{"formula": "originally bare NbN(100) in which 10.3 N per nm² were replaced by 3 F apiece", "case": "removal of one surface atom as Nb(g), simulation cell with a 0.78 nm² cross-section parallel to the surface", "xc": "RPBE//r²SCAN+rVV10", "remark": "not checked against measurements; a rebuilt layer, which a real surface needn't reach; an upper bound; the slab may be too thin", "removal energy (at the easiest site found, with any ligands taken from the surface) [eV]": 7.78}
{"formula": "Ge(110), with one H on each top Ge atom, after adsorbing 4.4 H per nm²", "case": "removal of one surface atom as GeH3(g), 1.36 nm² cell", "xc": "RPBE//r²SCAN+rVV10", "remark": "not checked against measurements; a rebuilt layer, which a real surface needn't reach; an upper bound", "removal energy (at the easiest site found, with any ligands taken from the surface) [eV]": 2.14}
{"formula": "initially bare HfN(100), after adsorbing 9.8 F per nm²", "case": "removal of one surface atom as HfF4(g), 0.81 nm² cell", "xc": "rev-vdW-DF2//r²SCAN+rVV10", "remark": "not checked against measurements; a rebuilt layer, which a real surface needn't reach; an upper bound; r2SCAN+rVV10's magnetism here may be an artefact", "removal energy (at the easiest site found, with any ligands taken from the surface) [eV]": 3.70}
{"formula": "4H-SiC(11-20), clean before adsorbing 22.4 O nm⁻²", "case": "removal of one surface atom as SiO(g), simulation cell with a 1.07 nm² cross-section parallel to the surface", "xc": "rev-vdW-DF2//r²SCAN+rVV10", "remark": "not checked against measurements; a lower structure may exist; a rebuilt layer, which a real surface needn't reach; an upper bound", "removal energy (at the easiest site found, with any ligands taken from the surface) [eV]": 6.55}
{"formula": "bare Au(111) following fluorine adsorption, 13.7 × 10¹⁴ cm⁻² F added", "case": "removal of one surface atom as AuF3(g), simulation cell with a 0.87 nm² cross-section parallel to the surface", "xc": "rev-vdW-DF2//r²SCAN+rVV10", "remark": "not checked against measurements; a rebuilt layer, which a real surface needn't reach; an upper bound", "removal energy (at the easiest site found, with any ligands taken from the surface) [eV]": 2.58}
{"formula": "initially clean monoclinic WO3(001) with 3.7 HCl per nm² adsorbed", "case": "removal of one surface atom as H2O(g), simulation cell with a 1.08 nm² cross-section parallel to the surface", "xc": "rev-vdW-DF2//r²SCAN+rVV10", "remark": "not checked against measurements; an upper bound", "removal energy (at the easiest site found, with any ligands taken from the surface) [eV]": 2.12}
{"formula": "hydroxylated α-Al2O3(1-102), with 4.1 terminal OH and 4.1 bridging OH per nm², after replacing 5.8 OH per nm² by F", "case": "removal of one surface atom as AlF3(g), simulation cell with a 1.22 nm² cross-section parallel to the surface", "xc": "r²SCAN+rVV10", "remark": "not checked against measurements; a rebuilt layer, which a real surface needn't reach; an upper bound; the starting surface has a lower form", "removal energy (at the easiest site found, with any ligands taken from the surface) [eV]": 5.48}
{"formula": "GaN(10-10) with one NH2 on each top Ga and one H on each top N, after adsorption of 2.0 HCl per nm²", "case": "removal of one surface atom as NH3(g), simulation cell with a 0.99 nm² cross-section parallel to the surface", "xc": "RPBE//r²SCAN+rVV10", "remark": "not checked against measurements; an upper bound", "removal energy (at the easiest site found, with any ligands taken from the surface) [eV]": 0.43}